C(CHCH2)CHCHCHCHCH ring adsorbed on Mo(110) by rev-vdW-DF2 (remark: this method missed its lab check on binding energies) -> ΔG_ads (harmonic approximation, 200 °C, 10 Pa) -2.61 eV, ΔG_ads (harmonic approximation, 300 °C, 10 Pa) -2.29 eV, ΔG_ads (harmonic approximation, 400 °C, 10 Pa) -1.97 eV
MoOBr adsorbed on Si-terminated t-MoSi2(112) by rev-vdW-DF2 (remark: this method missed its lab check on binding energies) -> ΔG_ads (harmonic approximation, 200 °C, 10 Pa) -4.28 eV, ΔG_ads (harmonic approximation, 300 °C, 10 Pa) -3.99 eV, ΔG_ads (harmonic approximation, 400 °C, 10 Pa) -3.69 eV
N2H4(ads) on Ru(10-15) by rev-vdW-DF2 (remark: this method missed its lab check on binding energies) -> ΔG_ads (harmonic approximation, 200 °C, 10 Pa) -0.78 eV, ΔG_ads (harmonic approximation, 300 °C, 10 Pa) -0.52 eV, ΔG_ads (harmonic approximation, 400 °C, 10 Pa) -0.27 eV